Computed values

PBEsol+D3 gives SrAsH (space group R3m) an elastic constant C13 of 26.24 GPa, an elastic constant C33 of 61.34 GPa, an elastic constant C44 of 34.14 GPa, a Poisson's ratio (Hill average) of 0.249, a longitudinal speed of sound in a polycrystal of 4.108 km/s and a transverse speed of sound in a polycrystal of 2.373 km/s. PBEsol gives ZrSi5N8 (space group R-3m) an elastic constant C13 of 120.0 GPa, an elastic constant C33 of 497.5 GPa, an elastic constant C44 of 171.1 GPa, a Poisson's ratio (Hill average) of 0.216, a longitudinal speed of sound in a polycrystal of 10.66 km/s and a transverse speed of sound in a polycrystal of 6.415 km/s. r2SCAN predicts that Al3AsSb2 (space group P3m1) has an elastic constant C13 of 31.06 GPa, an elastic constant C33 of 123.7 GPa, an elastic constant C44 of 31.32 GPa, a Poisson's ratio (Hill average) of 0.256, a Vickers hardness (empirical estimate) of 5.334 GPa and a longitudinal speed of sound in a polycrystal of 5.154 km/s. LDA gives Cd2Zn2S3Se (space group R3m) an elastic constant C13 of 47.87 GPa, an elastic constant C33 of 124.5 GPa, an elastic constant C44 of 20.33 GPa, a Poisson's ratio (Hill average) of 0.346, a longitudinal speed of sound in a polycrystal of 4.532 km/s and a transverse speed of sound in a polycrystal of 2.200 km/s. PBEsol gives V2Ru (space group I4/mmm) an elastic constant C13 of 159.5 GPa, an elastic constant C33 of 447.5 GPa, an elastic constant C44 of 107.8 GPa, a Poisson's ratio (Hill average) of 0.304, a longitudinal speed of sound in a polycrystal of 6.889 km/s and a transverse speed of sound in a polycrystal of 3.654 km/s. HSE06 predicts that HfTiAl2 (space group P4/mmm) has an elastic constant C13 of 76.74 GPa, an elastic constant C33 of 184.4 GPa, an elastic constant C44 of 114.5 GPa, a Poisson's ratio (Hill average) of 0.225, a longitudinal speed of sound in a polycrystal of 5.761 km/s and a transverse speed of sound in a polycrystal of 3.431 km/s. HSE06 predicts that NbAuAl2 (space group P4/mmm) has an elastic constant C13 of 121.3 GPa, an elastic constant C33 of 180.2 GPa, an elastic constant C44 of 56.09 GPa, a Poisson's ratio (Hill average) of 0.359, a longitudinal speed of sound in a polycrystal of 4.892 km/s and a transverse speed of sound in a polycrystal of 2.296 km/s. PBEsol predicts that MgZn4Se5 (space group I-4) has an elastic constant C13 of 50.80 GPa, an elastic constant C33 of 81.73 GPa, an elastic constant C44 of 34.23 GPa, a Poisson's ratio (Hill average) of 0.321, a longitudinal speed of sound in a polycrystal of 4.381 km/s and a transverse speed of sound in a polycrystal of 2.249 km/s. PBEsol gives ScPd2Ag (space group P4/mmm) an elastic constant C13 of 125.0 GPa, an elastic constant C33 of 218.3 GPa, an elastic constant C44 of 75.11 GPa, a Drude plasma energy (mean over directions) of 2.530 eV, a Drude plasma energy (in the basal plane) of 2.610 eV and a Drude plasma energy (along c) of 2.362 eV. PBEsol gives GaAl2BN4 (space group I-42m) an elastic constant C13 of 171.3 GPa, an elastic constant C33 of 347.1 GPa, an elastic constant C44 of 202.8 GPa, a Poisson's ratio (Hill average) of 0.237, a Vickers hardness (empirical estimate) of 22.24 GPa and a longitudinal speed of sound in a polycrystal of 10.05 km/s. HSE06 predicts that PbSc2SnO6 (space group R3) has an elastic constant C13 of 93.50 GPa, an elastic constant C33 of 209.3 GPa, an elastic constant C44 of 58.40 GPa, a Poisson's ratio (Hill average) of 0.314, a longitudinal speed of sound in a polycrystal of 6.028 km/s and a transverse speed of sound in a polycrystal of 3.138 km/s. PBEsol gives CsPbSb (space group P63mc) an elastic constant C13 of 12.67 GPa, an elastic constant C33 of 30.58 GPa, an elastic constant C44 of 12.65 GPa, a Poisson's ratio (Hill average) of 0.273, a longitudinal speed of sound in a polycrystal of 2.364 km/s and a transverse speed of sound in a polycrystal of 1.321 km/s. PBEsol gives Cu2IrGa (space group P4/mmm) an elastic constant C13 of 158.1 GPa, an elastic constant C33 of 274.3 GPa, an elastic constant C44 of 108.3 GPa, a Poisson's ratio (Hill average) of 0.324, a longitudinal speed of sound in a polycrystal of 4.970 km/s and a transverse speed of sound in a polycrystal of 2.534 km/s. vdW-DF3-opt1 predicts that CaSr2Sb2 (space group P-3m1) has an elastic constant C13 of 22.33 GPa, an elastic constant C33 of 49.62 GPa, an elastic constant C44 of 21.10 GPa, a Poisson's ratio (Hill average) of 0.314, a longitudinal speed of sound in a polycrystal of 3.545 km/s and a transverse speed of sound in a polycrystal of 1.845 km/s. PBEsol gives NaBaSF (space group P4/nmm) an elastic constant C13 of 30.74 GPa, an elastic constant C33 of 60.64 GPa, an elastic constant C44 of 24.69 GPa, a Poisson's ratio (Hill average) of 0.278, a longitudinal speed of sound in a polycrystal of 4.275 km/s and a transverse speed of sound in a polycrystal of 2.370 km/s. PBEsol predicts that Au2NiSn (space group P4/mmm) has an elastic constant C13 of 133.6 GPa, an elastic constant C33 of 179.3 GPa, an elastic constant C44 of 24.57 GPa, a Drude plasma energy (mean over directions) of 5.752 eV, a Drude plasma energy (in the basal plane) of 5.876 eV and a Drude plasma energy (along c) of 5.496 eV.